Crystal	Symmetry	System	Functional	Remark	Result
C3N6Y2	No. 12	-	OFR2	doubtful: it includes the strain energy of another functional's geometry	energy of formation -0.9 eV/atom
CdHg3Mg2O6	No. 1	-	DFT-r2SCAN	-	mean distance from Cd to its 4 nearest neighbours 2.212 Å
Al2SiZr	No. 139	(1 0 0)-oriented surface, slab thickness = 7.7 Å	DFT-HSE06	-	work function 4.3 eV
Ba2Pt6AlP	R-3m	neutral Al-on-Pt antisite, 30-atom cell, from the pure elements	SOGGA	doubtful: it includes the strain energy of another functional's geometry	defect formation energy 0.1 eV
Nb4Pd9Pt3	Cm	-	optB88-vdW	-	density of states within about 0.4 eV of the Fermi level 0.562 states/eV per atom
NiSnU	No. 216	substitutional Zn impurity at the Ni site (Zn_{Ni}), on 1 of 8 sublattice sites	DFT (LDA)	-	density of states within about 0.4 eV of the Fermi level 2.252 states/eV per atom; spin polarisation near the Fermi level 74.43 %; net spin moment of the cell 16.78 μB; largest spin moment on one atom 1.787 μB
NbPdTiZn	No. 99	-	DFT-PBEsol	-	energy of formation -0.3 eV/atom
Ag2F4Pd	No. 14	-	DFT-HSE06	-	mean electron mass 0.63 m_e
Ca3N4O8Ta4Zn	No. 111	-	DFT-r2SCAN	-	energy of formation -2.4 eV/atom
Cd2Zn2SeTe3	P3m1	Sb substituting for Te (site 2 of 3), 1 in 12	DFT (LDA)	doubtful: it includes the strain energy of another functional's geometry	substitution energy 1.3 eV
AgSSb	No. 62	(1 0 0)-oriented surface, slab thickness = 18.5 Å	DFT-r2SCAN	-	ionization energy 4.8 eV
CmAs	-	(001) surface slab, film thickness ~12 Å	DFT-PBEsol	-	work function 3.8 eV
MgLa2Zn4In3	C222	Hg substituting for In (4-fold site), 1 in 9	r2SCAN+SOC	-	density of states within about 0.4 eV of the Fermi level 0.395 states/eV per atom
Cu4MnSe4	No. 121	(0 0 1)-oriented surface, slab thickness = 5.6 Å	PET-OMat-S (machine-learned potential)	-	surface energy 0.5 J/m2
orthorhombic P2Si	No. 62	ultrathin sheet, 3-layer slab	r2SCAN+D3(BJ)	-	hole mass (harmonic mean over directions) 0.873 m_e
Al2Ni3	No. 43	(1 0 0)-oriented surface, slab thickness = 6.3 Å	DFT-r2SCAN	-	mean distance to the nearest neighbour 2.361 Å
Al2GaHf3PdRh2	No. 38	(0 1 0)-oriented surface, slab thickness = 6.2 Å	DFT-HSE06	-	density of states within about 0.2 eV of the Fermi level 0.765 states/eV per atom
Cl6Cs2Ru	No. 225	(1 1 0)-oriented surface, slab thickness = 3.6 Å	DFT-HSE06	-	ionization energy 6.8 eV
Ni6Zn2C	Fm-3m	(111) surface, 8.3 Å film	DFT-HSE06	-	work function 5.1 eV
ordered Mg0.25Zn0.75Se0.75Te0.25	No. 160	(11-20)-oriented surface, slab thickness = 8.2 Å	HISS+SOC	-	electron affinity 3.2 eV
CrFeV6	No. 123	-	WC	-	density of states within about 0.4 eV of the Fermi level 1.065 states/eV per atom
Ta2SnO6	C2/c	Nb substituting for Sn, 1 in 4	DFT (LDA)	-	net spin moment of the cell 2.998 μB; largest spin moment on one atom 1.811 μB
LuScS2Br2	Pmm2	sheet, 1 layer	HISS	-	computed band gap 3.9 eV
Ti2GaSi3	Amm2	-	DFT-PBEsol	-	energy of formation -0.6 eV/atom
La7Sr	No. 71	(0 1 0)-oriented surface, slab thickness = 11.4 Å	r2SCAN+SOC	doubtful: it includes the strain energy of another functional's geometry	surface energy 0.7 J/m2
CoFe3Pt4	No. 123	(1 1 0)-oriented surface, slab thickness = 9.5 Å	DFT-PBEsol	-	computed band gap 0.0 eV
Al2S2Se	No. 109	-	mBEEF	-	hole mass (harmonic mean over directions) 2.166 m_e
MoReS3Te	Pm	-	vdW-DF2	doubtful: it includes the strain energy of another functional's geometry	energy of formation -0.3 eV/atom
AgCu8	No. 148	-	r2SCAN+D4	-	energy of formation 0.1 eV/atom
GeSb7Ti4	No. 6	neutral vacant Sb site (Va_{Sb}) (site 3 of 7), 24-atom cell, μ_i = μ_i(pure element)	DFT-r2SCAN	-	defect formation energy 1.8 eV
O2Sr	-	(100) surface slab, film thickness ~10 Å	DFT-HSE06	-	ionization energy 5.1 eV
Ca2Pt3RuSi4	No. 115	neutral vacant Pt site (Va_{Pt}) (4-fold site), 40-atom cell, μ_i = μ_i(pure element)	DFT-PBEsol	-	defect formation energy 3.5 eV